CH3OH adsorbed on Sc/Si-terminated ScSi(010) (axes c < a < b) / rev-vdW-DF2 (remark: the program warned about an electronic state) / shortest bond from adsorbate O to surface Sc: 2.25 Å / C-H bond length within the adsorbate: 1.10 Å / C-O bond length within the adsorbate: 1.44 Å / O-H bond length within the adsorbate: 0.99 Å